Crystal; Space group; System; Functional; Remark; Surface formation energy [J/m2]; observed
In5P4Sb; R3m; (11-20) surface, 8.5 Å film; PET-OMAD-S+D3(BJ) (machine-learned potential); -; 0.82; -
orthorhombic SiO₂ (silicon dioxide); Pna2₁, No. 33; (010) surface plane, 7.1 Å thick film; PET-OMat-S+D3(BJ) (machine-learned potential); -; 2.06; SiO2 (amorphous): mean surface energy = 0.27 J/m² (surface enthalpy)
orthorhombic TaMo₄; Fmmm, No. 69; (010) surface plane, 9.1 Å thick film; EAM (force field); -; 2.14; -
ThPd2H2; P6/mmm; (11-20) surface, 6.9 Å film; r²SCAN; -; 1.23; -
hexagonal ordered Hf₀.₅Zr₀.₅N; P6̄m2, No. 187; (112̄0) surface plane, 9.4 Å thick film; LDA; doubtful: it includes the strain energy of another functional's geometry; 3.17; -
rhombohedral ordered Mg₀.₂₅Cd₀.₇₅S₀.₅Te₀.₅; R3m, No. 160; (112̄0) surface plane, 8.7 Å thick film; PBEsol; -; 0.28; -
orthorhombic ordered Zr₀.₅Ti₀.₅Si; Pmn2₁, No. 31; (100) surface plane, 3.7 Å thick film; PET-MAD-S 1.6 (machine-learned potential); -; 1.93; -
NiTi; P21/m; (010) surface, 11.9 Å film; PBEsol; -; 2.39; -
zincite (zinc(II) oxide); -; (101̄0) surface plane, 11.2 Å thick film; LDA; doubtful: it includes the strain energy of another functional's geometry; 1.26; -
CoCu; R-3m; (11-20) surface, 6.2 Å film; AM05; doubtful: it includes the strain energy of another functional's geometry; 2.65; -
orthorhombic Mg₂SnS₃; Immm, No. 71; (010) surface plane, 5.5 Å thick film; optB86b-vdW; doubtful: it includes the strain energy of another functional's geometry; 0.33; -
monoclinic AlPO₄ (aluminum orthophosphate); P2₁, No. 4; (001) surface plane, 4.5 Å thick film; PBEsol; doubtful: it includes the strain energy of another functional's geometry; 0.46; -
tetragonal InTe (indium(II) telluride); I4/mcm, No. 140; (101) surface plane, 5.4 Å thick film; PET-OMAD-S (machine-learned potential); doubtful; 0.20; -
anti-CdCl2-type cesium monoxide; -; (112̄0) surface plane, 8.2 Å thick film; LDA; doubtful: it includes the strain energy of another functional's geometry; 0.25; -
monoclinic Ba₂Bi₂O₂Se₃; C2/m, No. 12; (010) surface plane, 6.2 Å thick film; PBEsol; -; 0.78; -
trigonal CdMnTe₂; P3̄m1, No. 164; (112̄0) surface plane, 6.4 Å thick film; PET-OMat-S (machine-learned potential); -; 0.26; -
tetragonal ordered Hf₀.₅Zr₀.₅O₂; I4₁/a, No. 88; (110) surface plane, 3.6 Å thick film; PBEsol; -; 0.99; -
rhombohedral ordered GaP₀.₂As₀.₈; R3m, No. 160; (112̄0) surface plane, 4.0 Å thick film; r²SCAN; doubtful: it includes the strain energy of another functional's geometry; 0.57; -
trigonal tellurium; P3₁21, No. 152; (0001) surface plane, 5.9 Å thick film; PBE; -; 0.17; -
cuprite-type argentous oxide; -; (111) surface plane, 10.7 Å thick film; PBE; doubtful: it includes the strain energy of another functional's geometry; 0.39; -
zincblende aluminium nitride; -; (110) surface plane, 6.2 Å thick film; LDA; -; 2.60; -
tetragonal Zn₂GeO₄ (zinc orthogermanate); I4̄2d, No. 122; (110) surface plane, 12.6 Å thick film; PBE; doubtful: it includes the strain energy of another functional's geometry; 0.80; -
trigonal Ga₂AlP₂Sb; P3m1, No. 156; (112̄0) surface plane, 4.1 Å thick film; PET-MAD-S 1.6+D3(BJ) (machine-learned potential); -; 0.66; -
rhombohedral BeGeAs₂; R3m, No. 160; (112̄0) surface plane, 7.6 Å thick film; SCAN; doubtful: it includes the strain energy of another functional's geometry; 0.84; -
rhombohedral ordered AlP₀.₂₅As₀.₅Sb₀.₂₅; R3m, No. 160; (112̄0) surface plane, 10.2 Å thick film; r²SCAN; doubtful: it includes the strain energy of another functional's geometry; 0.74; -
orthorhombic lanthanum rhodium oxide; -; (100) surface plane, 11.4 Å thick film; PET-MAD-S 1.6 (machine-learned potential); -; 1.48; -
CuPt-ordered In₀.₅Ga₀.₅Sb; R3m, No. 160; (112̄0) surface plane, 8.9 Å thick film; LDA; doubtful: it includes the strain energy of another functional's geometry; 0.53; -
hexagonal TiS (titanium(II) sulfide); P6̄m2, No. 187; (112̄0) surface plane, 11.2 Å thick film; PBE; doubtful: it includes the strain energy of another functional's geometry; 1.73; -
A-type yttrium(III) oxide; P3̄m1, No. 164; (0001) surface plane, 17.4 Å thick film; PBEsol; -; 0.87; Y2O3 (cubic, Ia-3): mean surface energy = 1.66 J/m² (surface enthalpy)
rhombohedral W₃Re; R3̄m, No. 166; (0001) surface plane, 5.4 Å thick film; r²SCAN; doubtful: it includes the strain energy of another functional's geometry; 3.63; -
Tl2SnCl6; Fm-3m; (111) surface, 11.9 Å film; RPBE; doubtful: it includes the strain energy of another functional's geometry; -0.01; -
ZrTiO4; P2/c; (001) surface, 12.7 Å film; LDA; doubtful: it includes the strain energy of another functional's geometry; 1.28; -